Simulation summary

Calculations on W substituting for Ni in NiSi2 in Fm-3m (1 in 16) with PBEsol yield a substitution energy of 1.9 eV.